{"formula": "gas-phase dissociative ionization e⁻ + TeMe(NHMe) → Te(NHMe) + CH3⁺ + 2 e⁻", "xc": "PBE0-D3(BJ)//ωB97X-D3(BJ)", "remark": "not checked against measurements", "thermochemical threshold Eth(0 K) [eV]": 12.08}
{"formula": "gas-phase dissociative ionization e⁻ + RhCp(C2Me2) → RhCp + MeC≡CMe⁺ + 2 e⁻", "case": "C2Me2: 2-butyne", "xc": "B2GP-PLYP-D3(BJ)//ωB97X-D3(BJ)", "remark": "not checked against measurements", "thermochemical threshold Eth(0 K) [eV]": 12.33}
{"formula": "gas-phase dissociative electron attachment e⁻ + GeH(OMe) → Ge(OMe) + H⁻", "xc": "B2GP-PLYP-D3(BJ)//ωB97X-D3(BJ)", "remark": "not checked against measurements", "thermochemical threshold Eth(0 K) [eV]": 2.32}
{"formula": "gas-phase dissociative ionization e⁻ + As(vinyl) → As + C2H3⁺ + 2 e⁻", "xc": "PBE0-D3(BJ)//ωB97X-D3(BJ)", "remark": "not checked against measurements", "thermochemical threshold Eth(0 K) [eV]": 11.62}
{"formula": "gas-phase dissociative electron attachment e⁻ + SbCl2(SMe) → SbCl(SMe)⁻ + Cl", "xc": "CCSD(T)//ωB97X-D3(BJ)", "remark": "not checked against measurements", "thermochemical threshold Eth(0 K) [eV]": 1.48}
{"formula": "the gas-phase dissociative electron attachment e⁻ + SiH3(SMe) → SiH2(SMe) + H⁻", "xc": "r2SCAN-D4//ωB97X-D3(BJ)", "remark": "not checked against measurements", "thermochemical threshold Eth(0 K) [eV]": 2.91}
{"formula": "electron-impact ion-pair formation from gas-phase SiCl(NCO) giving Si(NCO)⁺ and Cl⁻", "xc": "CCSD(T)//ωB97X-D3(BJ)", "remark": "not checked against measurements", "thermochemical threshold Eth(0 K) [eV]": 7.79}
{"formula": "gas-phase dissociative ionization e⁻ + CrMe2 → CrMe + CH3⁺ + 2 e⁻", "xc": "B2GP-PLYP-D3(BJ)//ωB97X-D3(BJ)", "remark": "not checked against measurements", "thermochemical threshold Eth(0 K) [eV]": 11.70}